Computed values

Q: What does r2SCAN meta-GGA give for an Ir dopant on a Zn site in rhombohedral indium gallium zinc oxide in R3m (ordered structure, +3 charge state)?
A: The Ir–O distance to the 3 nearest O neighbors is 1.87 Å, the force constant k of the Ir–O stretch (3 nearest O atoms) is 23.2 eV/Å², the Ir–O distance (4th nearest O atom) is 2.00 Å, the bond-stretching force constant k between Ir and its 4th closest O atom is 10.8 eV/Å², the Ir–O distance (5th nearest O atom) is 2.09 Å and the bond-stretching force constant k between Ir and its 5th closest O atom is 7.2 eV/Å².